We ran HSE on polar orthorhombic (Pca21) Hf0.5Zr0.5O2 with Tm on 6.25% of the cation sites and compensating vacancies on 1.56% of the O sites (stress-free, one quasi-random Hf15Zr15Tm2O63 cell) (remark: not checked against measurements) and found that its K_VRH is 210 GPa and its polycrystalline shear modulus in the Hill approximation is 105 GPa.
We ran HSE06 on r2SCAN geometries on an O atom (bonded to 1 In, 1 Ga and 2 Zn; 3.15 Å from the defect) at interstitial H (charge -1; as H on metal; nearest metals Zn at 1.7 Å, Zn at 1.8 Å, Zn at 1.9 Å, Zn at 2.4 Å and Ga at 3.1 Å) in amorphous InGaZnO_x (In/Ga/Zn molar ratio 1/3/6) (remark: such values missed their lab check; a learned potential made the glass; usually not the lowest form at this charge; includes a lasting rearrangement of the glass) and found that its C_Q (e²qQ/h) of ¹⁷O is -2.47 MHz.
We ran r2SCAN molecular dynamics on the recoil ejection of SiBr from the surface of Si(100)-(2×1), with one H on each dimer atom, then modified (H replaced by Br: 3.4 per nm²) (kick along the outward normal to the group SiBr as a whole, which has 3 Si-Si bonds to the surface and whose Si lies 2.07 Å below the highest atom, 1.18 nm² cell at 0 K, one trajectory after a recoil of 19.03 eV) and found that its normal translational energy of SiBr at t = 9.03 fs is 18.06 eV, its normal translational energy of SiBr at t = 18.41 fs is 15.94 eV, its normal translational energy of SiBr at t = 28.05 fs is 13.73 eV, its normal translational energy of SiBr at t = 38.02 fs is 12.37 eV, its normal translational energy of SiBr at t = 50.13 fs is 11.22 eV and its normal translational energy of SiBr at t = 60.99 fs is 10.41 eV.
When an O atom (bonded to 2 Ga and 1 Zn; 2.37 Å from the defect) at interstitial H (charge -1; as a hydroxyl; nearest metals Ga at 2.4 Å, Ga at 2.5 Å, Ga at 2.6 Å, Ga at 2.8 Å and Zn at 3.0 Å) in a-Ga-Zn-O (cation ratio Ga:Zn = 2:1) is calculated with r²SCAN (remark: such values missed their lab check; a learned potential made the glass; metals trap two of the electrons; includes a lasting rearrangement of the glass), the C_Q (e²qQ/h) of ¹⁷O is 6.33 MHz and the EFG tensor asymmetry is 0.17.
When Si-Ge bond breaking by acid hydrolysis (H3O⁺, aqueous) in the Si(OH)3-GeH3 cluster model of SiGe (with 3 extra explicit water molecules and 1 M etchant, via an associative route) is calculated with ωB97M-V/SMD//B3LYP-D4 (remark: this method missed its lab check; probably too high, as the hydronium must stay beside the bond), the ΔEel(separated reactants → reactant complex) is -38.3 kJ mol⁻¹, the electronic energy of the first transition state (Si-O bond formation) relative to the separated reactants is 11.6 kJ mol⁻¹, the first-intermediate (adduct) electronic energy relative to the free reactants is 8.5 kJ mol⁻¹, the electronic energy ΔEel of the second TS (H transfer with rupture of the Si–Ge bond) referenced to the infinitely separated reactants is 56.4 kJ mol⁻¹, the ΔEel(separated reactants → IM2, bond broken and new group on the central atom) is 42.1 kJ mol⁻¹ and the electronic energy change from the separate reactants to transition state 3 (3 hydrogen transfers) is 50.5 kJ mol⁻¹.
We ran DD-PBE0 on HSE06 geometries on a Zr dopant on a La site adjacent to an Al dopant on a La site in hexagonal La2O3 (P-3m1) (charge 0, spin 1/2, about Cs symmetry, nucleus: O with 1 Al at 1.84 Å, 1 Zr at 2.20 Å and 2 La at 2.49 Å, 2.2 Å from the atom with the most spin) (remark: this charge is never the stable one) and found that its Fermi contact hyperfine coupling a_iso of ¹⁷O is -8.33 MHz, its ¹⁷O anisotropic hfi parameter (A∥ − a)/2 is -1.23 MHz, its ¹⁷O quadrupolar coupling constant CQ is -0.99 MHz and its spin density integrated over the atom's Voronoi cell is 0.020 electrons.
When Zr on the Cu site at the (101)[010] symmetric tilt grain boundary in θ-CuAl2 (one solute per 0.92 nm² of boundary area) is calculated with RPBE (remark: not checked against measurements; a lower structure of the clean boundary exists; a lower, rearranged form isn't counted; may depend strongly on the coverage), the effect of solute on work of separation, per solute atom, Rice-Wang (positive = cohesion-enhancing, negative = embrittling), ground-state solute site on either fracture surface is -0.28 eV.
We ran HSE06 on r2SCAN geometries on a Ga atom (neighbours O at 1.81, 1.86 and 1.89 Å; nearest metal Ga at 3.00 Å; 1.82 Å from the defect) with the most spin in its sphere at an O vacancy with one H 2.5 Å away (charge 0; as H on metal; the missing O was bonded to 1 In and 3 Ga; the metals nearest to the vacant site are Ga at 1.8 Å, Ga at 2.0 Å, Ga at 2.3 Å, In at 2.6 Å and Ga at 3.2 Å) in amorphous In-Ga oxide (In:Ga = 1:2) (remark: a learned potential made the glass; this form is never the stable one in HSE06) and found that its s-orbital spin population in the atom's PAW sphere is 0.109 electrons, its p-orbital spin population in the atom's PAW sphere is 0.115 electrons and its atomic d spin population ρd within the PAW radius is 0.008 electrons.
When initially clean GaN(10-10) with 6.1 adsorbed HBr molecules per nm² (surface unit cell of 0.99 nm²) is calculated with HSE06//r2SCAN+rVV10, the vacuum level shift relative to the unmodified surface, referenced to the electrostatic potential deep in the slab is 1.65 eV.
When the reaction AlH(CH3)2* → AlH(CH3)* + CH3* on Al/Sc-terminated Al3Sc(111) precovered with 2.5 Me-amd per nm² (2.03 nm² cell, Me-amd: N,N'-dimethylacetamidinate) is calculated with harmonic transition-state theory on r2SCAN+rVV10//rev-vdW-DF2 (remark: the same calculation in rev-vdW-DF2 missed its lab check on clean surfaces' barriers; the barrier may be too high, as the path starts above the reactants' lowest state; the surface itself rearranges; the layer rearranges into a higher form than its reference, and a lower one may exist), the log10 kf(200 °C) in s⁻¹ is -0.1, the log10 kf(300 °C) in s⁻¹ is 2.1, the log10 kf(400 °C) in s⁻¹ is 3.5, the log10 of the reverse rate constant in s⁻¹ at 300 °C, per site at unit coverages is 4.6 and the base-10 logarithm of the reaction probability per incident gas molecule at 300 °C, if not blocked by the layer is -0.2.
When the reaction H2Se(g) → SeH* + H* (dissociative adsorption; SeH goes to the Al atom and H to the As atom) at two bonded surface atoms (bare Al and bare As) on clean (110) surface of AlAs (1.36 nm² surface cell) is calculated with r2SCAN+rVV10, the outward dipole moment of the cell at the transition state relative to the unreacted surface is 0.02 e Å and the change in the supercell dipole normal to the surface (positive outward), products adsorbed vs. before the step is -0.16 e Å.
When B interstitial migration in IrO2 (P4_2/mnm) is calculated with r²SCAN (remark: not checked against measurements), the classical migration barrier in the [001] direction (no zero-point correction) is 1.55 eV and the zero-point-corrected activation energy for migration in the [001] direction is 1.52 eV.
When Ru(CH2CHCHCH2)(PhEt) adsorbed on Ru(0001) precovered with 1.3 PhEt per nm² (1.59 nm² cell, PhEt: ethylbenzene) is calculated with r2SCAN+rVV10//rev-vdW-DF2 (remark: the same calculation in rev-vdW-DF2 missed its lab check on clean surfaces; an adsorbate's ring lies on the surface, and has nearly left its metal; a bond is so stretched that an adsorbate may be little more than its pieces), the change in adsorption energy relative to the clean surface (positive = weaker binding) is 0.95 eV.
When an O vacancy near the interface of orthorhombic HfO2(100) on amorphous SiO2 (3.0 Å into the orthorhombic HfO2 from interface 2, at a site bonded to 4 Hf) is calculated with r²SCAN (remark: one site in one model; a metastable level in HSE06; the defect moves or rebonds away from this site; a nearby site is lower; a lower state of another sort isn't counted; the same calculation in HSE06 missed its lab check), the (+2/+1) charge transition level above the VBM of orthorhombic HfO2 is 3.14 eV.
When 5-atom Nb nanocluster on adsorbate-free beta-Si3N4(0001) (most favorable adsorption geometry found, cluster unreacted with the surface) is calculated with GGA-PBEsol (remark: the same calculation in r2SCAN+rVV10 missed its lab check; an atom lies within the surface; the program warned about an electronic state; a cluster reacted with the surface in this method; the surface is metastable, as it has a lower form; the flat form isn't level), the binding energy per atom relative to free atoms (positive = bound) is 7.39 eV.
We ran rev-vdW-DF2 on the reaction Ir(MeCp)(cod)* + O* → Ir(cod)* + cyclo[C(CH3)(O)CHCHCHCH]* on Ir(111) precovered with 7.4 O per nm² (1.61 nm² cell, cod: 1,5-cyclooctadiene) (remark: this method missed its lab check on clean surfaces' barriers; includes a transfer of charge that depends on the cell, and is probably overstated; the barrier may be too high, as the path starts above the reactants' lowest state; the path may rise further; only an estimate, as no saddle converged) and found that its ETS − EIS, with the reactants adsorbed separately as the initial state is 2.78 eV.